First-principles data

Within PBE0-D3(BJ)//ωB97X-D3(BJ), the reactant-side complex on the gas-phase pathway from HfI₄ + Si(OH)₂(OSiH₃)₂ to Hf(OSi(OH)(OSiH₃)₂)I3 + HI (singlet; second reactant: a molecular model of a geminal silanol; surface modeled: silica) (remark: not checked against measurements) is found to have a ΔH(298 K) relative to separated reactants of -84.1 kJ/mol. gaseous W(OH)3⁺ (singlet, cation of: trihydroxotungsten) was studied in PBE0-D3(BJ)//ωB97X-D3(BJ), where its singlet–triplet splitting ΔE_ST (triplet minus singlet, no ZPE) equals 0.22 eV. A Ni interstitial (Niᵢ) in beta-MoSi₂ (P6₂22, no. 180) (dopant-favourable growth limit, μ_Ni − μ_Ni(elemental) = -0.6 eV) was studied in r2SCAN with HSE06 band edges (remark: an unsure finite-size correction; a lower state may be missing; the defect may not keep this charge in a larger cell; not checked against measurements), where its defect formation energy at the valence band maximum (q = -3) equals 4.76 eV. Within harmonic transition-state theory on r2SCAN+rVV10//rev-vdW-DF2, CH₃C(CH)CH₂* → CH₃C(CH)CH* + H* on Al/Sc-terminated Al₃Sc(111) (remark: the same calculation in rev-vdW-DF2 missed its lab check on barriers) is found to have a lg(k_fwd/s⁻¹) at 200 °C of 9.3, a lg(k_fwd/s⁻¹) at 300 °C of 10.0, a lg(k_fwd/s⁻¹) at 400 °C of 10.5 and a log10 of the reverse reaction rate per site in s⁻¹ at unit coverages and 300 °C of 4.6. an isolated system of two neutral iron atoms (lowest state found, E(AB) − E(A) − E(B)) was studied in scalar-relativistic LDA (remark: not checked against measurements), where its potential energy of interaction with the atoms 2 Å apart equals -3.712 eV. The reaction O(surface) + 2 HBr(g) → 2 Br(surface) + H2O(g) on initially bare amorphous InGaZnO4, after replacing 6.0 O per nm² by 2 Br each (1.16 nm² cell) was studied in HSE06//r2SCAN+rVV10 (remark: not checked against measurements; a rebuilt layer, which a real surface needn't reach; one patch of a glass that a learned potential made), where its mean energy change of the reaction on going from zero to this coverage equals -2.11 eV and its mean differential reaction energy over the coverage step from 3.4 per nm² to this coverage equals -1.71 eV. a Pca2_1 HfO₂(111) ferroelectric capacitor with Cu(111) electrodes under short-circuit boundary conditions (t_FE = 6 cation layers, Cu (fcc) strained to the FE, abrupt interfaces, single domain, P referenced to Fm-3m fluorite) was studied in PBEsol on r2SCAN+rVV10 geometries (remark: the same calculation in HSE06 missed its lab check; the electrode is strained by up to 6.2%; an electrode reconstructed), where its Schottky barrier for electrons Φ_Bn (P away from the contact) equals 1.64 eV, its Schottky barrier for electrons Φ_Bn (P toward the contact) equals 1.48 eV, its hole injection barrier at the electrode from which the polarization points away equals 2.72 eV and its Schottky barrier for holes Φ_Bp (P toward the contact) equals 2.87 eV. Within HSE06 on r2SCAN+rVV10 geometries, polar orthorhombic Hf₀.₅Zr₀.₅O₂ (space group 29) with cation-site Ca at 9.38% and compensating O vacancies on 4.69% of the O sublattice (stress-free, one SQS (Zr₁₅Hf₁₄Ca₃O₆₁), homogeneous switching, polar layers become spacers and spacers become polar) (remark: not checked against measurements; a more distorted form of the stress-free polar phase is lower; includes an atom's hop to another site) is found to have a ferroelectric switching barrier of 9.3 meV per formula unit.